When an O atom (bonded to 3 In and 1 Zn; 3.91 Å from the defect) at interstitial H (charge -1; as H on metal; nearest metals Ga at 1.6 Å, In at 2.6 Å, Zn at 2.7 Å, In at 3.4 Å and Ga at 3.6 Å) in amorphous InGaZnO4 of low density (4.75 g/cm³) is calculated with HSE06 on r²SCAN geometries (remark: such values missed their lab check; a learned potential made the glass; usually not the lowest form at this charge), the nuclear quadrupole coupling constant C_Q of ¹⁷O is 1.48 MHz.